amorphous InGaO_x (In/Ga = 1/5), Ga atom (neighbours O at 1.80, 1.84, 1.90 and 2.11 Å; nearest metal Ga at 2.96 Å; 1.79 Å from the defect) at an O vacancy (charge +2; the missing O was bonded to 3 Ga; nearest metals Ga at 1.8 Å, Ga at 1.9 Å, Ga at 3.3 Å, Ga at 3.5 Å and Ga at 3.6 Å)
functional: HSE06 ΔSCF on r2SCAN geometries
remark: not checked against measurements; a learned potential made the glass; includes a lasting rearrangement of the glass; without the cell's charged background, about 0.2 eV higher per unit of positive charge
ΔBE(Ga 2p) relative to the Ga mean in the defect-free film: 0.90 eV

ordered Hf₀.₅Zr₀.₅O₂ (space group Pc), Cr-for-Hf substitution, polar orthorhombic, layer-by-layer Hf/Zr ordering on (001), defect charge +1, total spin 1/2, defect point group ≈ C1
functional: r2SCAN on HSE06 geometries
remark: may be spin-contaminated
net unpaired spin on all chromium atoms combined: 1.13 electrons
net unpaired spin on all hafnium atoms combined: 0.01 electrons
net unpaired spin on all oxygen atoms combined: -0.15 electrons
net unpaired spin on all zirconium atoms combined: 0.01 electrons

am-Ta₂O₅ with a surface OH concentration of 4.7 per nm², N atom (bonded to 2 C, and to Ta of the surface) of intact adsorbed pyridine, surface coverage 0.79 nm⁻²
functional: r2SCAN on r2SCAN+rVV10 geometries
remark: one small patch, and a learned potential made the glass; the surface is metastable, as it has a lower form
ground-state q_Bader(N): -1.35 e
Bader charge on N in the core-hole state, including the charge of the hole: -1.21 e
ΔN_Bader of the adsorbate (core-hole state minus ground state, overestimates charge transfer): 0.17

NiSi₂ (nickel disilicide) (space group Fm3̄m), Pt diffusion via vacancies, substitutional on the Si site, paired with V_Si
functional: r2SCAN meta-GGA
remark: not checked against measurements; a lower, disordered structure isn't counted; an upper bound; activation energies built on it missed their lab check
activation energy for migration in three dimensions: 1.91 eV
highest saddle-point energy for solute jumps, relative to the most stable solute–vacancy pair: 1.28 eV

layered hexagonal AlN co-doped with 12.5 cat% Ga and 12.5 cat% Y, held flat, relaxed lattice parameters and positions (zero stress), one Al₃₆Ga₆Y₆N₄₈ SQS, no configurational averaging
functional: r2SCAN meta-GGA
remark: not checked against measurements
unit-cell parameter a: 3.390 Å
c lattice parameter: 4.343 Å

a-ZrO₂ on a-Al₂O₃, O atom (bonded to 1 H at 0.98 Å and 2 Zr at 2.21 to 2.31 Å; bonded to the added H; 5.4 Å into the amorphous ZrO2 from the interface) at interstitial H (charge +1; 5.1 Å into the amorphous ZrO2 from the interface) in a stack
functional: PBEsol ΔSCF on HSE06 geometries
remark: atoms' shifts narrowly missed their lab check; one small model of the interface; includes a wider rearrangement of the stack
ΔE_B(O 1s) referenced to the average line position inside the a-ZrO₂ layer without the defect: 1.21 eV
initial-state contribution to the O 1s core-level shift relative to the mean line position inside defect-free amorphous ZrO₂: 0.57 eV
O 1s CLS, screening part (ref. mean line inside defect-free a-ZrO₂): 0.64 eV

the aqueous cleavage of the Si-Si bond of SiF3-Si(OH)3 (a cluster model of silicon) by F⁻, 3 further explicit waters, etchant at 1 mol/L, an alternative to the lowest path found, associative path
functional: ωB97M-V/SMD//B3LYP-D4
remark: this method missed its lab check; rough, as a constrained structure stands in for a saddle
free energy of activation ΔG_act (25 °C, max. rise from reactants or any prior minimum): 95.2 kJ mol⁻¹

amorphous multicomponent oxide with In, Ga and Zn cations in a mole ratio of 1:2:1, Ga atom (bonded to 4 O; 2.46 Å from the defect) at interstitial H (charge +1; as a hydroxyl; nearest metals Ga at 2.4 Å, Ga at 2.5 Å, In at 2.6 Å, Ga at 2.7 Å and In at 3.0 Å)
functional: r2SCAN meta-GGA
remark: not checked against measurements; a learned potential made the glass; without the cell's charged background, about 0.2 eV higher per unit of positive charge; with the core hole its sign may differ
ΔE_B(Ga 1s, initial state) with respect to the pristine-film Ga average: 0.02 eV
defect-induced initial-state shift in the Ga 1s binding energy of the same atom: 0.11 eV

Bi₃SbTe₆ (space group R3̄m), C-for-Te substitution, ordered alloy, Wyckoff position 6c coordinated by 3 Bi atoms at 3.07 Å on average
functional: r2SCAN+rVV10 with HSE06 band edges
remark: a lower state may be missing; this method missed its lab check on levels
zero-phonon line (ZPL) for electron capture at q = -1: 0.42 eV
reorganization energy for electron capture by the q = -1 defect: 0.30 eV
average phonon energy for electron capture in charge state -1: 13 meV
lower bound on the Huang–Rhys factor S for electron capture in charge state -1: 23.7
classical barrier height E_b for radiationless electron capture at defect charge -1: 0.01 eV

beta-silicon nitride, Cd-for-Si substitution, charge 0, spin 1, about Cs symmetry, nucleus: Cd with 4 N at 2.03 to 2.13 Å, part of the defect, 2.1 Å from the atom with the most spin
functional: HSE06 hybrid DFT
remark: the isotropic part lacks core polarization
smallest-magnitude principal value of the ¹¹¹Cd hyperfine tensor: 115 MHz
cadmium-111 principal hyperfine constant of middle magnitude: 132 MHz
principal component of the ¹¹¹Cd A tensor largest in absolute value: 140 MHz

monoclinic hafnium oxide (space group P2₁/c), W-vacancy pair (W_{Hf}–V_{O}), on O bonded to 4 Hf at 2.20 Å on average, magnetization 2 μB per cell at charge 0 and 3 μB per cell at charge -1, not the lowest-energy form at charge -1
functional: HISS + one-dimensional multiphonon theory with HSE06 coupling
remark: such values missed their lab check badly, and real capture can be far faster
σ_n (direct multiphonon, 300 K, q = 0): 1.4e-14 cm²

Si-Ge bond oxidation in an aqueous medium with HO₂⁻ as the oxidant (SiGe represented by a Si(OH)₃-Ge(GeH₃)₃ cluster), 3 more waters included explicitly, 1 mol dm⁻³ etchant, oxidation proceeds stepwise
functional: r2SCAN-D4/SMD//B3LYP-D4
remark: this method missed its lab check; a structure keeps a stray imaginary mode
relative Gibbs energy of the pre-reactive complex (25 °C, separated reactants as zero): -23.6 kJ mol⁻¹